Calculated properties

| Formula | Symmetry | Case | Theory | Remark | Result |
|---|---|---|---|---|---|
| Zn3CdSTe3 | Cm | - | PBEsol+D3 | - | formation energy -0.3 eV per atom |
| Ta5 V1 | #123 | - | PBEsol | - | lowest optical phonon frequency at Γ (imaginary shown as negative) 55.49 1/cm |
| FeAsTe | P21/c | -3% uniaxial strain along [010] | WC | - | calculated Eg 0.7 eV |
| Au3 Hf2 Rh1 | #99 | -0.5% uniaxial strain along [110] | r2SCAN | without LO-TO splitting | highest phonon wavenumber at q = 0 (without LO–TO splitting) 168 1/cm |
| Pt1 S6 Se2 Sn3 | #156 | - | r2SCAN+D3(BJ) | - | lowest optical phonon frequency at Γ (imaginary shown as negative) 16.42 1/cm |
| BeZn3Se4 | P-4m2 | - | r2SCAN+D3(BJ) | - | average volume per atom 21 A^3/atom |
| Ca1 Ga3 Mg1 | #119 | - | r2SCAN+SOC | - | mean density of states in a window of roughly ±0.2 eV centred on EF 0.217 states/eV per atom |
| Au2 Zn1 | #139 | - | r2SCAN | without LO-TO splitting | highest phonon wavenumber at q = 0 (without LO–TO splitting) 171 1/cm |
| Mo3IrCuAl3 | P3m1 | - | BLYP | - | average volume per atom 17 A^3/atom |
| Be1 Bi2 K4 | #166 | - | HSE06 | - | max. Γ phonon freq. (computed cell) 666.4 1/cm |
| B6 Y1 Zr2 | #191 | - | optB88-vdW | - | mean density of states in a window of roughly ±0.2 eV centred on EF 0.176 states/eV per atom |
| Au1 Lu2 O2 | #139 | - | optB88-vdW | - | mean density of states in a window of roughly ±0.2 eV centred on EF 0.186 states/eV per atom |